[a dielectric-dependent hybrid+SOC] AgTaO3/NaTaO3 heterostructure on SrTiO3(001) (remark: this method failed a lab check: barrier for electrons): conduction-band edge of NaTaO3 above that of AgTaO3 = 0.253 eV